DFT results

r²SCAN run on tetragonal Ca2 Ge1 Mg2 Si1 (space group P4mm, #99) finished: hole eff. mass (ab plane) = 0.22 m0, effective hole mass along the crystallographic c axis = 24 m0